DFT results

An O atom (bonded to 2 In and 2 Zn; to 2 In and 1 Zn without the defect; 3.86 Å from the defect) at interstitial H (charge -1; as a hydroxyl; nearest metals Zn at 2.5 Å, In at 2.5 Å, Zn at 2.5 Å, In at 2.6 Å and Zn at 2.6 Å) in amorphous InGaZnO4 (cooled at 3 K/ps) was studied in r²SCAN (remark: such values missed their lab check; a learned potential made the glass; it may ionize in a larger cell; metals trap two of the electrons, and in HSE06 such forms are almost never as stable as charge +1; includes a lasting rearrangement of the glass), where its C_Q(¹⁷O) equals -3.23 MHz and its EFG tensor asymmetry equals 0.76.